First-principles data

According to r²SCAN+rVV10//rev-vdW-DF2, the decomposition of the RuO adsorbate to Ru and O adatoms on ruthenium (10-15) (remark: this method puts whole depositions too far uphill) has a ΔrE for separately adsorbed species of -0.02 eV.
At the r²SCAN+rVV10//rev-vdW-DF2 level, POF3* → PF2O* + F* on Ir(111) (remark: not checked against measurements) shows a ΔrE for separately adsorbed species of -0.68 eV.
At the rev-vdW-DF2 level, the reaction Rh(EtCp)(chd)* + H* → Rh(chd)* + EtCpH* on Rh(111) (EtCpH: 1-ethylcyclopentadiene, chd: 1,3-cyclohexadiene) (remark: this method puts whole depositions too far uphill) shows a ΔrE for separately adsorbed species of -1.45 eV.
At the HSE06-D3(BJ)//r²SCAN+rVV10 level, the etch step (*O)2(*SiH)SiH + F2(g) → (*O)(*SiH)SiHF + *OF (F2 breaking the Si-O back bond; O inserted in two of its back bonds) on Si(100)-2×1 with the dangling bond of every dimer atom saturated by one H (1.18 nm² surface cell) (remark: not checked against measurements) shows a ΔE_rxn from isolated reactants to product of -1.47 eV.
According to RPBE//rev-vdW-DF2, CHCCHCCH(a) → CHCCH(a) + CHC(a) on the molybdenum (321) surface (remark: not checked against measurements) has a ΔrE for separately adsorbed species of -0.51 eV.
At the r²SCAN+rVV10 level, the reaction Si-O + HCl → Si-Cl + H-O of one molecule with one Si-O bond in glassy SiO2 (single 1.63 Å bond picked for low TS energy, attacked Si 4-fold coordinated by O, leaving O 2-fold coordinated by Si, bond angle at that O 122°) (remark: this method missed its lab check on reaction energies; a learned potential made the glass) shows a reaction energy relative to the gas-phase molecule and the pristine glass (negative = exothermic) of 0.37 eV.
At the rev-vdW-DF2//r²SCAN+rVV10 level, the etch step *CoBr + *Br → CoBr2(g) (the Co is an adatom, and takes Br from the terrace) on Co(0001) with 1.2 Br per nm² on its terrace (0.84 nm² cell) (remark: not checked against measurements) shows a ΔEr for forming the adsorbed products, before they desorb of 0.05 eV.
According to optB88-vdW//r²SCAN+rVV10, the reaction BuSH → C4H9* + S* + H* (in which further bonds part too; BuSH = butanethiol) on clean W(110) surface (1.13 nm² supercell) (remark: not checked against measurements; other bonds change too) has an energy change from isolated reactants to adsorbed products, surface annealed of -4.66 eV.
At the RPBE//rev-vdW-DF2 level, the reaction CH3CH(CH3)NC(CH3)NC(CH2)CH3* → CH3CH(CH3)NC(CH3)NC(CH)CH3* + H* on Co/Si-terminated CoSi(100) (remark: not checked against measurements) shows a ΔrE for separately adsorbed species of 1.47 eV.
At the r²SCAN+rVV10 level, the reaction F* + MoOCl4 → Cl* + MoOFCl3 on amorphous Al2O3 with 7.2 F per nm² (1.11 nm² cell) (remark: not checked against measurements; one patch of a glass that a learned potential made; the slab has a lower form) shows an adsorbed-product state energy with respect to the isolated reactants of -0.44 eV, an overall energy change of reaction from isolated reactants to isolated products of 0.09 eV and a by-product desorption energy of 0.54 eV.
At the optB88-vdW//r²SCAN+rVV10 level, the reaction O-H* + MoO2Cl2 → O-MoO2Cl* + HCl at a full inhibitor layer of trimethoxy(propyl)silane (bound by Si(nPr)(OMe)3 + H* → SiC5H13O2* + CH4O; 2.3 per nm²), less one molecule per cell, on hydroxylated monoclinic ZrO2(-111) with 4.5 bridging OH nm⁻² (1.33 nm² supercell) (remark: not checked against measurements) shows an adsorbed-product state energy with respect to the isolated reactants of -2.29 eV and an overall energy change of reaction from isolated reactants to isolated products of -1.78 eV.
At the rev-vdW-DF2 level, SiH(CH3)2(a) → SiHCH3(a) + CH3(a) on the copper (111) surface (remark: not checked against measurements) shows a ΔrE for separately adsorbed species of 0.88 eV.